Calculated properties

r2SCAN+rVV10 gives Ag2Be2SnS5 [Cc] a formation energy from the elements of -0.62 eV atom⁻¹.
r²SCAN gives V3Co2Ru6Zn [P-3m1] a formation energy from the elements of -0.17 eV atom⁻¹.